DFT results

| Crystal | Symmetry | Case | Functional | Average outward displacement of the defect's nearest neighbors [Å] | Largest atomic shift in the host crystal [Å] |
|---|---|---|---|---|---|
| CaCu2Bi2O4Se2 | I4/mmm, #139 | neutral V_Bi, 33-atom supercell | r2SCAN+D3(BJ) | 0.166 | 0.170 |
| Ca6Pd2Ge | P31m, #157 | neutral V_Pd, 27-atom supercell | PBEsol | 0.093 | 0.464 |